- fluorinated TiO2 anatase (001) with on-top F at 4.7 per nm², etch step HBr(g) → Br (on 1 Ti) + H (on 1 O), with the surface's Ti-F formed (HBr splitting its H-Br bond, starting over Ti and O), 1.28 nm² supercell: rev-vdW-DF2//r2SCAN+rVV10 (remark: not checked against measurements; a higher saddle may lie on the way; the saddle covers only a later part of the step; the saddle covers only part of the step) reverse activation barrier, E_a,rev 0.63 eV
- bare wurtzite ZnO(10-10), ordered monolayer of the thiol C12H10S (R-SH → RS* + H*, R = biphenyl-4-yl, H* on a surface anion), packing density 2.39 molecules/nm², 2 per supercell: r2SCAN+rVV10 on rev-vdW-DF2 geometries (remark: not checked against measurements) average reaction energy per adsorbate (uncoated surface and gas as reference, negative = favourable) -2.87 eV
- trigonal Ta2N (ditantalum nitride) [P-31m, #162], K diffusion via vacancies, Ta sublattice, paired with V_Ta, rich limits at the elemental references or the onset of spontaneous vacancy formation, other compounds not considered: r²SCAN (remark: this method missed its lab check; diffusion in real samples may be far faster) diffusion activation energy at the equilibrium vacancy concentration under Ta-rich conditions 6.07 eV, diffusion activation energy at the equilibrium vacancy concentration under N-rich conditions 4.53 eV
- initially bare Ru(10-10), after adsorbing 13.1 F per nm², removal of one surface atom as Ru(g), 0.92 nm² cell: rev-vdW-DF2//r2SCAN+rVV10 (remark: not checked against measurements; an upper bound; r2SCAN+rVV10's magnetism here may be an artefact) removal energy of the most easily removed site found, with surface species providing any ligands 6.79 eV
- zero-bias junction of w-Zn0.67Mg0.33O(0001) with V-terminated VN(111) on both sides, 8 cation planes, zigzag-chain ordering, coherently strained B1 VN, single domain, planes numbered from the P-tail interface: r2SCAN+rVV10 (remark: not checked against measurements; an electrode reconstructed; an interface reacted) layer-resolved density of states at E_F for cation layer 1 0.10 per eV per cation, layer-resolved density of states at E_F for cation layer 2 0.018 per eV per cation, layer-resolved density of states at E_F for cation layer 3 0.0029 per eV per cation, layer-resolved density of states at E_F for cation layer 4 0.00053 per eV per cation, layer-resolved density of states at E_F for cation layer 5 0.00031 per eV per cation, layer-resolved density of states at E_F for cation layer 6 0.0035 per eV per cation
- monoclinic ZrO2 [P21/c], Cl on O's site next to Y on Zr's site, charge 0, on the O site with 3 Zr at 2.05 to 2.16 Å, atom: Y with 6 O at 2.17 to 2.35 Å and 1 Cl at 2.69 Å, part of the defect: r2SCAN ΔSCF (remark: such values missed their lab check, which had only other elements) Y 3d XPS chemical shift vs. Y on the Zr site (q = -1) 0.48 eV, Y 3d BE shift due to initial-state effects, relative to the Y-on-Zr defect at q = -1 0.54 eV, final-state component of the Y 3d CLS (vs. Y_Zr with q = -1) -0.06 eV
- amorphous In-Zn oxide (In:Zn = 5:1), O atom (bonded to 4 In; to 3 In without the defect; 2.71 Å from the defect) at an O vacancy holding two H (charge 0; as two H on metals; the missing O was bonded to 3 In; nearest metals In at 2.0 Å, In at 2.1 Å, In at 2.2 Å, In at 3.3 Å and Zn at 3.3 Å): r²SCAN (remark: not checked against measurements; a learned potential made the glass; with the core hole its sign may differ) initial-state O 1s core-level binding energy shift relative to the O average in the defect-free film 0.24 eV, initial-state contribution to the O 1s binding energy shift, referenced to the same atom with no defect present 0.00 eV
- gaseous Si(SiMe3)Cl2, name: dichloro(trimethylsilyl)silicon: G0W0@ωB97X-D3(BJ)//ωB97X-D3(BJ) (remark: not checked against measurements) vertical ionization energy from occupied level 19 (counted from the HOMO, degenerate levels as one) 25.5 eV
- amorphous In-Zn oxide (In:Zn = 1:2), Zn atom (bonded to 5 O; to 4 O without the defect; 3.74 Å from the defect) at interstitial H (charge -1; as H on metal; nearest metals Zn at 1.8 Å, In at 2.0 Å, In at 2.1 Å, Zn at 2.9 Å and Zn at 2.9 Å): r²SCAN (remark: such values missed their lab check; a learned potential made the glass; usually not the lowest form at this charge; includes a lasting rearrangement of the glass) QCC C_Q for Zn-67 -13.5 MHz, asymmetry parameter of the nuclear quadrupole interaction 0.70
- amorphous InGaO_x (In/Ga = 1/5), In atom (bonded to 5 O; 3.29 Å from the defect) at interstitial H (charge -1; as H on metal; nearest metals Ga at 1.7 Å, Ga at 1.8 Å, Ga at 2.7 Å, Ga at 3.2 Å and Ga at 3.2 Å): r²SCAN (remark: not checked against measurements; a learned potential made the glass; usually not the lowest form at this charge; without the cell's charged background, about 0.2 eV higher per unit of positive charge; with the core hole its sign may differ) initial-state In 1s core-level binding energy shift relative to the In average in the defect-free film 0.54 eV, initial-state contribution to the In 1s binding energy shift, referenced to the same atom with no defect present -0.13 eV
- H abstraction from CH3OH* forming CH2OH* and H* on Rh(211) functionalized with 1.7 acac per nm², 1.78 nm² cell, acac: acetylacetonate: harmonic transition-state theory on r2SCAN+rVV10//rev-vdW-DF2 (remark: the same calculation in rev-vdW-DF2 missed its lab check on clean surfaces' barriers; the barrier may be too high, as the path starts above the reactants' lowest state; any barrier to entering the layer is left out; the slab's lower magnetic state isn't used) log10(reaction probability per collision from the gas) at 300 °C, site blocking by the layer ignored 0.0
- amorphous SiO2 with 4.1 OH per nm², etch step (*O)2SiF2 + HF(g) + iPrOH(g) → (*O)SiF3 + *OH + CH3(CH(CH3)(OH))(g) (HF breaking the Si-O back bond, with iPrOH as the proton's relay; once the site has reacted with 1 HF), at the Si that starts bonded to F at 1.57, F at 1.58, O at 1.60 and O at 1.61 Å, whose 1.61 Å bond breaks, 1.45 nm² cell: transition-state theory on rev-vdW-DF2//r2SCAN+rVV10 (remark: r2SCAN+rVV10 missed its lab check on barriers; one patch of a glass that a learned potential made; one site of one small amorphous model; the products lie above the transition state; the surface is metastable, as it has a lower form) log10 of the forward rate constant (s⁻¹) at 25 °C, starting from the adsorbed reactant 2.4, log10 of the forward rate constant (s⁻¹) at 250 °C, starting from the adsorbed reactant 6.9, log10 of the forward rate constant (s⁻¹) at 600 °C, starting from the adsorbed reactant 9.3
- cell of 16 MgO formula units in the NaCl structure with 6 Be substituting for Mg, one quasirandom arrangement, vanishing stress tensor, sp. gr. P1, pseudocubic directions labeled so that a ≤ b ≤ c: r2SCAN+rVV10 (remark: this method missed its lab check; the rock-salt cell is probably only metastable; the rock-salt cell is far from its ideal form) soft phonon frequency for polarization along a 175 cm⁻¹, frequency of the soft mode polarized along c 693 cm⁻¹, relative weight of the soft mode in the phonon part of the permittivity (E ∥ a) 0.12, fraction of the b-axis ionic permittivity due to the soft mode 0.18, relative weight of the soft mode in the phonon part of the permittivity (E ∥ c) 0.13
- encounter complex of WOCl4 and GeH2 preceding the gas-phase insertion that yields WO(GeH2Cl)Cl3, spin-zero state: r2SCAN-D4//ωB97X-D3(BJ) (remark: not checked against measurements) H(298 K) − ΣH(free reactants, 298 K) -103.9 kJ/mol
- β-Ga2O3 [C2/m], Ti on Ga's site next to a vacancy of O, on the Ga site with 6 O neighbours at a mean 2.00 Å and the O site with 4 Ga neighbours at a mean 2.01 Å, net spin 0 μB at charge +3 and 1 μB at charge +2: HISS (remark: one charge is never the lowest (negative U); the pair isn't bound at some charges; the host also self-traps holes; such values missed their lab check) vertical PL energy, valence band hole captured by the defect at q = +2 1.92 eV, vertical optical ionization energy, hole to the valence band, initial charge state +3 4.32 eV
- gaseous BCl3(NCMe), name: (acetonitrile)trichloroboron: binary-encounter-Bethe (BEB) theory on G0W0 levels//ωB97X-D3(BJ) (remark: not checked against measurements) 12 eV total electron ionisation (EI) cross-section 0.767 Å², 15 eV total electron ionisation (EI) cross-section 3.14 Å², 20 eV total electron ionisation (EI) cross-section 7.39 Å², 30 eV total electron ionisation (EI) cross-section 13.5 Å², 50 eV total electron ionisation (EI) cross-section 18.3 Å², 70 eV total electron ionisation (EI) cross-section 19.1 Å²
- free-standing HfO2 slab (parent phase: monoclinic P21/c, orientation: (111), cation layers: 6), bare slab, 2 Gd_Hf + 1 V_O per 49 Å² cell, Gd in the middle layers: PBEsol on r2SCAN+rVV10 geometries (remark: not checked against measurements) E_sol vs. Gd2O3 (bixbyite, consumed) and HfO2 (monoclinic, released) 0.693 eV per Gd, abs. change in face-to-face E_vac offset (doped vs. undoped) 0.22 eV
- otherwise H-covered Si(001)-2×1 with rebonded SB steps, reaction SiH2CH3* + H* → SiH2* + CH4(g) (elimination from an adsorbed fragment; the group's CH3 leaves with the other site's H) at two neighbouring rebonded atoms at a step's foot (Si-SiH2CH3 and Si-H), 4.73 nm² cell: HSE06-D3(BJ)//r2SCAN+rVV10 with a ωB97M-V cluster correction (remark: not checked against measurements) energy barrier measured from the start of the path 3.12 eV
- a-Al2O3 on a-InGaZnO4, Al atom (bonded to 4 O at 1.70 to 1.79 Å; 2.1 Å from the defect's centre; 0.2 Å into the amorphous InGaZnO4 from the interface) at an O vacancy (charge +2; 0.2 Å into the amorphous InGaZnO4 from the interface) in a stack: r2SCAN ΔSCF on HSE06 geometries (remark: atoms' shifts narrowly missed their lab check; one small model of the interface; includes a wider rearrangement of the stack; the frozen core made Al's shifts 12% off in test molecules; the band offset between the layers probably has the wrong sign) Al 2p core-level shift with respect to the mean binding energy in the interior of a-Al2O3 without the defect -0.54 eV
- reaction Ti(N(CH3)2)4* → Ti(CH3NCH2)(N(CH3)2)3* + H* on Si-terminated C54-TiSi2(111) precovered with 13.2 H per nm², supercell area of 1.82 nm²: harmonic transition-state theory on rev-vdW-DF2 (remark: this method missed its lab check on clean surfaces' barriers; the layer has a lower arrangement that the search missed; the surface itself rearranges; counts from the reactant's rearranged layer; the search may have missed a lower arrangement of the layer; may include a further rebuilding of the surface; any barrier to entering the layer is left out; may be too fast, as any rise to the separated fragments isn't counted) log10(reaction probability per collision from the gas) at 300 °C, site blocking by the layer ignored -6.7
- Si-Ge bond-breaking step in wet etching of SiGe (modeled by the Si(OH)3-Ge(GeH3)3 cluster) by liquid water, associative mechanism, in pure water, 3 extra water molecules treated explicitly: PBE0-D3(BJ)/SMD//B3LYP-D4 (remark: this method missed its lab check) complexation free energy at 25 °C (reactant complex minus separated reactants) -1.7 kJ/mol, ΔG_TS1 relative to the sum of the isolated reactants (Si–O bond making, T = 25 °C) 55.6 kJ/mol, G_rel of the 1st intermediate (adduct, T = 25 °C, referenced to separated reactants) 48.4 kJ/mol, ΔG_TS2 relative to the free reactants (Si-Ge breaking, T = 25 °C) 61.8 kJ/mol, Gibbs energy of the 2nd intermediate with respect to the infinitely separated reactants at 25 °C (bond ruptured, new group attached to the centre) 37.3 kJ/mol, Gibbs free energy of TS3 (H transfer) relative to the separated reactants at 25 °C 59.7 kJ/mol
- orthorhombic PdSi (palladium monosilicide) [Pnma, #62], (001) surface plane, MnP-type lattice, b < a < c, 18.4 Å slab in a relaxed 1×1 cell, cleavage between atomic planes with 0.89 Å separation, both surfaces ending in Si, the Si atom 2.01 Å deeper than the outermost atom: r²SCAN outward relaxation relative to the bulk-terminated position 0.06 Å, lateral displacement relative to the bulk-terminated position 0.03 Å, Bader charge 0.70 e, closest Si-Pd contact 2.415 Å
- bare diamond(100), with symmetric dimers (2×1), C atom (in CH3O; bonded to 3 H and O) of reacted MeOH (split into CH3O (on C) and H (on C)), adsorbate coverage of 0.99 per nm²: r2SCAN+rVV10 (remark: other products may be lower) length of the shortest carbon–hydrogen bond 1.09 Å, length of the longest carbon–hydrogen bond 1.10 Å, C–O bond length 1.42 Å, vertical distance above the highest heavy atom of the adsorbate-free surface 2.3 Å
- zinc-blende Ge0.5Si0.5 [F-43m, #216], Ni substitutional on Ge (Ni_{Ge}): r2SCAN with HSE06 band edges (remark: unreliable, as a larger cell changes the relaxation energy greatly; this method missed its lab check on levels) reorganisation energy λ for electron capture by a centre of charge 0 0.16 eV
- outward N diffusion at the Al-terminated (110) facet of γ-TiAl, indices of the four-atom cell, the most weakly bound atom of an adsorbed layer of 4.4 N atoms/nm² (3 per cell), with the others left on the surface, from its most stable site up to 2.15 Å deep to that on the surface: r2SCAN+rVV10 on rescaled rev-vdW-DF2 geometries (remark: not checked against measurements; the slab may have a lower magnetic state; the shallow and deep sites lie at nearly one depth) E_a (overall, without ZPE) 1.90 eV
- the gas-phase ligand exchange Rh(hfac)(CO)2 + SiH2Cl2 → RhCl(CO)2 + SiH2ClOC(CF3)(CHC(CF3)(O)), hfac: hexafluoroacetylacetonate: PBE0-D3(BJ)//ωB97X-D3(BJ) (remark: not checked against measurements; the saddle lies below the separated products; a lower saddle may exist) 298 K activation enthalpy for the singlet channel measured from the separated-reactant asymptote 90.7 kJ/mol
- hydrogenated amorphous silicon carbide (SiC:H) with 42% H (modelled as Si40C44H60), reaction Si-H + HBr → Si-Br + H2 of one molecule with one Si-H bond, at one 1.48 Å bond picked as typical, with the attacked Si bonded to 1 H and 3 C, and the leaving H to 1 Si, with the molecule beside it, before it reacts: r2SCAN+rVV10 (remark: the glass is a bond-switching model) distance of the departing hydrogen atom from the attacked silicon atom 1.48 Å, distance between the attacked Si and the Br of the molecule 4.06 Å, d(Br_molecule–H_transferred) 1.52 Å, distance of the transferred hydrogen atom from the leaving hydrogen atom 3.84 Å
- amorphous In-Ga oxide (In:Ga = 3:1), In atom (bonded to 6 O; 3.58 Å from the defect) at interstitial H (charge -1; as a hydroxyl; nearest metals Ga at 2.4 Å, In at 2.6 Å, In at 2.7 Å, In at 2.8 Å and In at 2.9 Å): LAK on r2SCAN geometries (remark: such values missed their lab check, which had only other elements; a learned potential made the glass; metals trap two of the electrons, and in HSE06 such forms are almost never as stable as charge +1; includes a lasting rearrangement of the glass) ¹¹⁵In nuclear quadrupole coupling constant (C_Q) 148 MHz
- H2SO4-assisted hydrolysis of the Si–O bond in the SiO2 cluster model Si(OSiH3)3-OH in aqueous solution, 3 more waters included explicitly, 1 mol dm⁻³ etchant with its components already associated, proceeds associatively: LC-ωPBE-D3(BJ)/SMD//B3LYP-D4 (remark: this method missed its lab check) complexation free energy at 25 °C (reactant complex minus separated reactants) 21.0 kJ/mol, G(TS1) − G(separated reactants) for Si–O bond formation with H transfer at 25 °C 71.3 kJ/mol, ΔG of the adduct intermediate with respect to the separate reactants at 25 °C 65.6 kJ/mol, Gibbs free energy of TS2 (Si–O bond cleavage with H transfer) relative to the separated reactants at 25 °C 73.1 kJ/mol, Gibbs free energy of the product complex relative to the separated reactants at 25 °C 19.9 kJ/mol
- clean Ag(111) surface after uptake of 13.9 Br atoms/nm², reaction 1/2 Br2(g) → Br(surface), 0.86 nm² supercell: rev-vdW-DF2//r2SCAN+rVV10 (remark: r2SCAN+rVV10 missed its lab check; a rebuilt layer, which a real surface needn't reach) average reaction energy from zero to this coverage -1.09 eV, average reaction energy from 10.4 per nm² to this coverage -0.84 eV
- solid Fe(C10H16NO2)(hmds) (C10H16NO2 has SMILES CC([O-])=CC(C)=NCC1CCCO1), molecular crystal, space group P21/c, 4 formula units per primitive cell: rev-vdW-DF2 ⟨Fe–O⟩ 2.060 Å, ⟨Fe–N⟩ 1.960 Å, minimum intermolecular C–H distance 2.67 Å, minimum intermolecular O–H distance 2.46 Å, closest approach of hydrogen atoms in different molecules 2.20 Å, minimum intermolecular Fe–C distance 4.00 Å
- amorphous In-Ga-Zn-O (In:Ga:Zn = 1:1:2), O atom (bonded to 1 In, 1 Ga and 1 Zn; 2.96 Å from the defect) at an O vacancy holding one H (charge +1; as H on metal; the missing O was bonded to 1 Ga and 2 Zn; nearest metals Ga at 1.9 Å, Zn at 1.9 Å, Zn at 2.5 Å, Ga at 3.3 Å and Zn at 3.4 Å): LAK on r2SCAN geometries (remark: such values missed their lab check; a learned potential made the glass) ¹⁷O quadrupole coupling constant (C_Q) 4.06 MHz